Computed values

## F-for-O substitution in amorphous In-Zn oxide with 1 In to every 1 Zn, at an O site originally bonded to Zn at 1.92 Å, Zn at 1.96 Å, Zn at 2.04 Å, In at 2.21 Å
HSE06 hybrid DFT results
remark: a learned potential made the glass; not checked against measurements; one site in one model; includes a lasting rearrangement of the glass
O vacancy filling energy relative to ½F2 (q = 0 empty, q = +1 filled, EF at the CBM, negative if exothermic): -4.89 eV
O vacancy filling energy relative to ½F2 (q = +2 empty, q = +1 filled, EF at the CBM, negative if exothermic): -4.05 eV

## Cl_O in a-InGaZnO4 (cooling rate 3 K/ps), at an O site originally bonded to Ga at 1.89 Å, Ga at 1.89 Å, Ga at 1.92 Å
DD-PBE0 results
remark: a learned potential made the glass; not checked against measurements; one site in one model; includes a lasting rearrangement of the glass
O vacancy filling energy relative to ½Cl2 (q = 0 empty, q = +1 filled, EF at the CBM, negative if exothermic): -1.71 eV
O vacancy filling energy relative to ½Cl2 (q = +2 empty, q = +1 filled, EF at the CBM, negative if exothermic): -0.92 eV

## fluorine incorporated in place of oxygen in an amorphous oxide of In, Ga and Zn in the atomic ratio 1:3:2, at an O site originally bonded to Ga at 1.87 Å, In at 2.07 Å, In at 2.07 Å
HISS results
remark: a learned potential made the glass; not checked against measurements; one site in one model
O vacancy filling energy relative to ½F2 (q = 0 empty, q = +1 filled, EF at the CBM, negative if exothermic): -3.69 eV
O vacancy filling energy relative to ½F2 (q = +2 empty, q = +1 filled, EF at the CBM, negative if exothermic): -6.01 eV

## F-for-O substitution in amorphous In-Ga oxide with 3 In to every 1 Ga, at an O site originally bonded to Ga at 1.84 Å, Ga at 1.98 Å, In at 2.24 Å, In at 2.43 Å
DD-PBE0 results
remark: a learned potential made the glass; not checked against measurements; one site in one model
O vacancy filling energy relative to ½F2 (q = 0 empty, q = +1 filled, EF at the CBM, negative if exothermic): -4.51 eV
O vacancy filling energy relative to ½F2 (q = +2 empty, q = +1 filled, EF at the CBM, negative if exothermic): -4.11 eV

## Cl on O's site in amorphous In-Ga-Zn oxide (In:Ga:Zn = 2:1:2), at an O site originally bonded to Ga at 1.82 Å, In at 2.17 Å, In at 2.27 Å, In at 2.31 Å
r2SCAN meta-GGA results
remark: a learned potential made the glass; not checked against measurements; one site in one model
O vacancy filling energy relative to ½Cl2 (q = 0 empty, q = +1 filled, EF at the CBM, negative if exothermic): -1.72 eV
O vacancy filling energy relative to ½Cl2 (q = +2 empty, q = +1 filled, EF at the CBM, negative if exothermic): -1.40 eV

## nitrogen incorporated in place of oxygen in an amorphous oxide of In, Ga and Zn in the atomic ratio 4:1:1, at an O site originally bonded to Ga at 1.82 Å, In at 2.11 Å, In at 2.17 Å
HSE06 (relaxed in HSE06) results
remark: a learned potential made the glass; not checked against measurements, and a related check on crystals missed; one site in one model
O vacancy filling energy relative to ½N2 (q = 0 empty, q = -1 filled, EF at the CBM, negative if exothermic): 0.93 eV
O vacancy filling energy relative to ½N2 (q = +2 empty, q = -1 filled, EF at the CBM, negative if exothermic): 1.69 eV

## F-for-O substitution in amorphous In-Zn oxide with 5 In to every 1 Zn, at an O site originally bonded to In at 2.08 Å, In at 2.13 Å, In at 2.17 Å, In at 2.27 Å
HSE06 hybrid DFT results
remark: a learned potential made the glass; not checked against measurements; one site in one model; includes a lasting rearrangement of the glass
O vacancy filling energy relative to ½F2 (q = 0 empty, q = +1 filled, EF at the CBM, negative if exothermic): -4.89 eV
O vacancy filling energy relative to ½F2 (q = +2 empty, q = +1 filled, EF at the CBM, negative if exothermic): -4.07 eV

## fluorine incorporated in place of oxygen in an amorphous oxide of In, Ga and Zn in the atomic ratio 5:1:6, at an O site originally bonded to Zn at 2.02 Å, In at 2.14 Å, Zn at 2.24 Å, In at 2.36 Å
HSE06 hybrid DFT results
remark: a learned potential made the glass; not checked against measurements; one site in one model
O vacancy filling energy relative to ½F2 (q = 0 empty, q = +1 filled, EF at the CBM, negative if exothermic): -4.41 eV
O vacancy filling energy relative to ½F2 (q = +2 empty, q = +1 filled, EF at the CBM, negative if exothermic): -4.23 eV

## nitrogen-on-oxygen substitutional defect in Ga2O3 (amorphous), at an O site originally bonded to Ga at 1.82 Å, Ga at 1.87 Å, Ga at 2.16 Å
HSE06 (relaxed in HSE06) results
remark: a learned potential made the glass; not checked against measurements, and a related check on crystals missed; one site in one model
O vacancy filling energy relative to ½N2 (q = 0 empty, q = -1 filled, EF at the CBM, negative if exothermic): -0.86 eV
O vacancy filling energy relative to ½N2 (q = +2 empty, q = -1 filled, EF at the CBM, negative if exothermic): -2.26 eV

## F-for-O substitution in amorphous In-Zn oxide with 2 In to every 1 Zn, at an O site originally bonded to Zn at 2.09 Å, In at 2.15 Å, In at 2.17 Å, In at 2.21 Å
DD-PBE0 results
remark: a learned potential made the glass; not checked against measurements; one site in one model
O vacancy filling energy relative to ½F2 (q = +2 empty, q = +1 filled, EF at the CBM, negative if exothermic): -4.75 eV

## N on O's site in amorphous In-Zn oxide (In:Zn = 1:5), at an O site originally bonded to Zn at 2.00 Å, Zn at 2.11 Å, In at 2.15 Å, In at 2.21 Å
HSE06 (relaxed in HSE06) results
remark: a learned potential made the glass; not checked against measurements, and a related check on crystals missed; one site in one model
O vacancy filling energy relative to ½N2 (q = 0 empty, q = -1 filled, EF at the CBM, negative if exothermic): 1.12 eV
O vacancy filling energy relative to ½N2 (q = +2 empty, q = -1 filled, EF at the CBM, negative if exothermic): 1.48 eV

## fluorine incorporated in place of oxygen in an amorphous oxide of In, Ga and Zn in the atomic ratio 1:4:1, at an O site originally bonded to Ga at 1.83 Å, Ga at 1.87 Å, In at 2.25 Å
HISS results
remark: a learned potential made the glass; not checked against measurements; one site in one model
O vacancy filling energy relative to ½F2 (q = 0 empty, q = +1 filled, EF at the CBM, negative if exothermic): -4.20 eV
O vacancy filling energy relative to ½F2 (q = +2 empty, q = +1 filled, EF at the CBM, negative if exothermic): -5.81 eV

## F-for-O substitution in amorphous In-Ga oxide with 1 In to every 5 Ga, at an O site originally bonded to Ga at 1.80 Å, Ga at 1.85 Å, Ga at 1.95 Å
HISS results
remark: a learned potential made the glass; not checked against measurements; one site in one model
O vacancy filling energy relative to ½F2 (q = 0 empty, q = +1 filled, EF at the CBM, negative if exothermic): -3.59 eV
O vacancy filling energy relative to ½F2 (q = +2 empty, q = +1 filled, EF at the CBM, negative if exothermic): -6.41 eV

## N on O's site in amorphous In2O3, at an O site originally bonded to In at 2.17 Å, In at 2.18 Å, In at 2.29 Å, In at 2.37 Å
DD-PBE0 results
remark: a learned potential made the glass; not checked against measurements, and a related check on crystals missed; one site in one model
O vacancy filling energy relative to ½N2 (q = +2 empty, q = -1 filled, EF at the CBM, negative if exothermic): 2.78 eV

## N on O's site in amorphous In-Zn oxide (In:Zn = 1:2), at an O site originally bonded to Zn at 1.93 Å, Zn at 2.07 Å, Zn at 2.07 Å, Zn at 2.15 Å, Zn at 2.16 Å
HISS results
remark: a learned potential made the glass; not checked against measurements, and a related check on crystals missed; one site in one model
O vacancy filling energy relative to ½N2 (q = 0 empty, q = -1 filled, EF at the CBM, negative if exothermic): -0.35 eV
O vacancy filling energy relative to ½N2 (q = +2 empty, q = -1 filled, EF at the CBM, negative if exothermic): 0.76 eV

## fluorine incorporated in place of oxygen in an amorphous oxide of In, Ga and Zn in the atomic ratio 3:1:2, at an O site originally bonded to In at 2.09 Å, In at 2.10 Å, In at 2.15 Å
HSE06 hybrid DFT results
remark: a learned potential made the glass; not checked against measurements; one site in one model
O vacancy filling energy relative to ½F2 (q = 0 empty, q = +1 filled, EF at the CBM, negative if exothermic): -4.47 eV
O vacancy filling energy relative to ½F2 (q = +2 empty, q = +1 filled, EF at the CBM, negative if exothermic): -3.68 eV